Q: What does HSE give for orthorhombic AgNa3O2 (space group Ibam, no. 72)?
A: The total magnetic moment per atom is 0.0 μ_B/atom.

Q: What does r²SCAN+rVV10 give for rhombohedral PbS4SnTa2 (space group R3m, no. 160)?
A: The total magnetic moment per atom is 0.0 μ_B/atom.

Task: estimate the r²SCAN result for tetragonal Au2Rh2Sc3 (space group I4/mmm, no. 139).
Answer: total magnetic moment per atom 0.0 μ_B/atom

Q: What does r²SCAN give for tetragonal Co5RhTa2 (space group P4/mmm, no. 123)?
A: The total magnetic moment per atom is 0.5 μ_B/atom.

Task: estimate the r²SCAN result for orthorhombic CoH2Zr (space group Cmcm, no. 63).
Answer: total magnetic moment per atom 0.0 μ_B/atom

Task: estimate the r²SCAN+rVV10 result for NaLiSc2Te4 (space group R-3m).
Answer: total magnetic moment per atom 0.0 μ_B/atom

Task: estimate the r²SCANh result for monoclinic AgCu2KNa2P2 (space group C2/m, no. 12).
Answer: total magnetic moment per atom 0.0 μ_B/atom

Q: What does GGA-PBEsol give for rhombohedral N2NaO2Zr3 (space group R-3m, no. 166)?
A: The total magnetic moment per atom is 0.0 μ_B/atom.